Sb substituting for Si (4-fold site) in ScPt2Si2 (P4/nmm) (1 in 16) was studied in N12 (remark: doubtful: it includes the strain energy of another functional's geometry), where its substitution energy E$_{sub}$ equals 1.50 eV.

Within DFT (PBEsol), a Sn-for-Ni substitution in ε-NNi$_{3}$ (substituted fraction x = 1/18) is found to have a substitution energy E$_{sub}$ of 1.59 eV.

A Cd-for-Bi substitution in BiPd$_{6}$Zr (#123) (substituted fraction x = 1/4) was studied in DFT (PBEsol), where its substitution energy E$_{sub}$ equals -1.03 eV.

A Pb-for-Bi substitution (next to 1 Bi, 6 Ca and 1 Zn) in Bi$_{3}$Ca$_{2}$Zn$_{2}$ (#2) (substituted fraction x = 1/12) was studied in DFT (r2SCAN), where its substitution energy E$_{sub}$ equals 0.38 eV.

Within DFT (PBEsol), a Pt-for-Sn substitution in Cu$_{2}$S$_{4}$SnZn (#121) (substituted fraction x = 1/4) is found to have a substitution energy E$_{sub}$ of 1.62 eV.

A Si-for-Ge substitution (next to 4 Ge and 4 Hf) in AgGe$_{2}$Hf (#129) (substituted fraction x = 1/16) was studied in DFT (PBEsol), where its substitution energy E$_{sub}$ equals -0.03 eV.

A F-for-C substitution in CTaTi$_{3}$ (#12) (substituted fraction x = 1/6) was studied in DFT (PBEsol), where its substitution energy E$_{sub}$ equals -1.93 eV.

A Br-for-Se substitution in HfPtS$_{2}$Se$_{2}$ (#164) (substituted fraction x = 1/8) was studied in DFT-LDA (remark: doubtful: it includes the strain energy of another functional's geometry), where its substitution energy E$_{sub}$ equals 0.27 eV.

Within DFT (PBEsol), a Ge-for-Ta substitution in B-O$_{5}$Ta$_{2}$ (substituted fraction x = 1/8) is found to have a substitution energy E$_{sub}$ of 6.72 eV.

Within MACE-MPA-0 (machine-learned potential), a Bi-for-Ti substitution (10-fold site) in Cu$_{4}$Ti$_{3}$ (#139) (substituted fraction x = 1/15) is found to have a substitution energy E$_{sub}$ of 1.82 eV.

Within hybrid DFT (HSE06), Pb substituting for Sb in ZrSbSe (C2/m) (1 in 10) is found to have a substitution energy E$_{sub}$ of 1.04 eV.

As substituting for Si (site 5 of 8) in Ge3Si8C (P3m1) (1 in 32) was studied in DFT (PBEsol), where its substitution energy E$_{sub}$ equals 0.03 eV.

Within DFT (PBEsol), a H-for-O substitution in ilmenite CdO$_{3}$Sn (substituted fraction x = 1/24) is found to have a substitution energy E$_{sub}$ of 3.67 eV.

Within TM, an Al-for-Ga substitution in AgGaZn (#156) (substituted fraction x = 1/9) (remark: doubtful: it includes the strain energy of another functional's geometry) is found to have a substitution energy E$_{sub}$ of 0.04 eV.

Within AM05, a Ba-for-Ca substitution in beta-B$_{2}$CaH$_{8}$ (#84) (substituted fraction x = 1/4) is found to have a substitution energy E$_{sub}$ of -0.34 eV.

Within DFT (r2SCAN), a Zn-for-Mg substitution (4-fold site) in Mg$_{9}$Si$_{5}$ (#176) (substituted fraction x = 1/18) is found to have a substitution energy E$_{sub}$ of 0.31 eV.

In substituting for Mo (site 3 of 3) in WMo3Se4Te4 (Pmm2) (1 in 6) was studied in rVV10 (remark: doubtful), where its substitution energy E$_{sub}$ equals 3.35 eV.

A Pb-for-In substitution (next to 3 Ag and 9 In) in Ag$_{3}$In$_{4}$Sn (#156) (substituted fraction x = 1/16) was studied in DFT (r2SCAN) (remark: doubtful: the cells may differ in a second way, such as a distortion that only some of them made, so their differences needn't come from the stated change), where its substitution energy E$_{sub}$ equals 0.23 eV.

Within PET-OMat-S (machine-learned potential), Ag substituting for Cu (8-fold site) in YCu3Ga2 (Cmmm) (1 in 18) is found to have a substitution energy E$_{sub}$ of 0.42 eV.

Re substituting for Al in MnAl (Pm-3m) (1 in 16) was studied in DFT (r2SCAN), where its substitution energy E$_{sub}$ equals 0.60 eV.

A Mo-for-Ti substitution in C$_{6}$Ti$_{2}$V$_{3}$Zr (#12) (substituted fraction x = 1/4) was studied in BEEF-vdW (remark: doubtful: it includes the strain energy of another functional's geometry), where its substitution energy E$_{sub}$ equals 1.74 eV.

Ni substituting for Pt in PtAu (R-3m) (1 in 16) was studied in DFT (r2SCAN), where its substitution energy E$_{sub}$ equals 0.33 eV.

Within hybrid DFT (HSE06), a Ba-for-La substitution in orthorhombic CuLa$_{2}$O$_{4}$ (substituted fraction x = 1/8) (remark: doubtful: a missing or small moment may come from starting with too little spin, or none) is found to have a substitution energy E$_{sub}$ of 2.76 eV.

Ag substituting for Hg in MgHgTe2 (Pmn21) (1 in 8) was studied in DFT (PBEsol), where its substitution energy E$_{sub}$ equals 0.74 eV.

A Ba-for-Sr substitution in Pt$_{3}$SnSr$_{2}$ (#166) (substituted fraction x = 1/8) was studied in DFT-LDA (remark: doubtful: it includes the strain energy of another functional's geometry), where its substitution energy E$_{sub}$ equals 0.46 eV.

A Sc-for-Hf substitution (next to 3 Se and 3 Te) in ordered Hf$_{0.75}$Ti$_{0.25}$SeTe (#156) (substituted fraction x = 1/9) was studied in rev-vdW-DF2 (remark: doubtful: it includes the strain energy of another functional's geometry), where its substitution energy E$_{sub}$ equals -0.49 eV.

Within DFT (PBEsol), Cl substituting for Se in La6As3TeSe2 (P-1) (1 in 6) is found to have a substitution energy E$_{sub}$ of 0.45 eV.

Within MACE-MPA-0 (machine-learned potential), an Al-for-Zn substitution (3-fold site) in Ca$_{3}$RhZn$_{3}$ (#2) (substituted fraction x = 1/12) is found to have a substitution energy E$_{sub}$ of -0.59 eV.

Within r2SCAN+D3(BJ)-ATM, As substituting for P in Y2Pd6P3 (P31m) (1 in 9) is found to have a substitution energy E$_{sub}$ of 0.48 eV.

Within AM05, Hg substituting for Al in fluorite-type PtAl2 (Fm-3m) (1 in 16) (remark: doubtful: it includes the strain energy of another functional's geometry) is found to have a substitution energy E$_{sub}$ of 1.09 eV.

Within DFT (PBEsol), a Sr-for-Ba substitution in BaMgO$_{7}$Te$_{2}$ (#40) (substituted fraction x = 1/4) is found to have a substitution energy E$_{sub}$ of 0.24 eV.

Within DFT (r2SCAN), an In-for-Mg substitution in CaMg$_{2}$Pd$_{9}$ (#123) (substituted fraction x = 1/4) is found to have a substitution energy E$_{sub}$ of 0.04 eV.